compound	space group	system	theory	remark	binding energy to the dislocation (positive if they attract, charge +1) [eV]
elemental silicon	Fd-3m	undissociated screw dislocation with interstitial F at its core,, Burgers vector 1/2⟨110⟩, line along ⟨110⟩, core structure: glide set, reconstructed with a double period, one defect per 15.4 Å of line	dielectric-dependent r2SCAN hybrid on r2SCAN geometries	the same calculation in r2SCAN missed its lab check	1.29